Calculated properties

According to ωB97M-V//ωB97X-D3(BJ), gaseous MnCl(CO) (name: carbonylchloromanganese) has a lowest-energy spin multiplicity of 5.
At the ωB97M-V//ωB97X-D3(BJ) level, gaseous AsOCl2⁺ (cation of: dichlorooxoarsenic) shows a lowest-energy spin multiplicity of 1.
At the ωB97M-V//PBE0-D3(BJ) level, gaseous [WEt5]2 (remark: spin-contaminated; a ground state's spin is unsure) shows a spin multiplicity 2S+1 of the electronic ground state of 1.
At the ωB97M-V//ωB97X-D3(BJ) level, gaseous VO2⁻ (anion of: vanadium dioxide) shows a lowest-energy spin multiplicity of 3.
According to ωB97M-V//ωB97X-D3(BJ), gaseous PBr2⁻ (anion of: phosphorus dibromide) has a lowest-energy spin multiplicity of 1.
According to ωB97M-V//ωB97X-D3(BJ), gaseous Ta(NH2)4⁺ (cation of: tetraamidotantalum) has a lowest-energy spin multiplicity of 1.
At the ωB97M-V//ωB97X-D3(BJ) level, gaseous NI2⁻ (in loosely held pieces, anion of: nitrogen diiodide) shows a lowest-energy spin multiplicity of 3.
According to ωB97M-V//ωB97X-D3(BJ), gaseous CuH(dmap)⁺ (rearranged, cation of: (1-dimethylamino-2-propoxo)hydridocopper) has a lowest-energy spin multiplicity of 1.